Calculated properties

[TASK] Y2PtSi in Amm2, (010) surface, 4.0 Å film: ionization potential = 1.26 eV